crystal  symmetry  expt.  functional  result
cubic Yb2ScTaO6  Fm-3m  -  r2SCAN  ρ_calc 8.65 g cm⁻³; energy above the convex hull of competing phases 190 meV atom⁻¹; atomisation energy per atom 6.61 eV/atom
cubic Li2PtGa  F-43m  -  r2SCAN  ρ_calc 8.51 g cm⁻³; energy above the convex hull of competing phases -54 meV atom⁻¹; atomisation energy per atom 3.61 eV/atom; DOS at E_F 0.33 per eV per atom
2H-TaTe2  P63/mmc  TaTe2 (C2/m): density = 9.4 g/cm³  r²SCAN+rVV10  ρ_calc 8.75 g cm⁻³
rhombohedral NiMnCr2O6  R3  -  r²SCAN+U  ρ_calc 5.42 g cm⁻³; energy above the convex hull of competing phases 24 meV atom⁻¹
monoclinic HSi3O5F  Pm  -  PBE  ρ_calc 1.29 g cm⁻³; energy above the convex hull of competing phases 14 meV atom⁻¹; atomisation energy per atom 5.74 eV/atom
Mg2In3Br11  R-3m  -  r2SCAN  ρ_calc 3.57 g cm⁻³; energy above the convex hull of competing phases 163 meV atom⁻¹; atomisation energy per atom 2.67 eV/atom
LiCdAlF6  R-3  -  r²SCAN+rVV10  ρ_calc 4.14 g cm⁻³; energy above the convex hull of competing phases 122 meV atom⁻¹; atomisation energy per atom 4.52 eV/atom
GdLuO3  Pnma  -  r2SCAN  ρ_calc 9.19 g cm⁻³; energy above the convex hull of competing phases 46 meV atom⁻¹; atomisation energy per atom 7.12 eV/atom